DFT results

* Ti substituting on the Si site at the (211) twin interface in C11b-type WSi2, A = 0.85 nm² per solute: DFT-r2SCAN (remark: not checked against measurements) segregation energy from a substitutional site in bulk WSi2 (negative if bound) (most stable site) -2.45 eV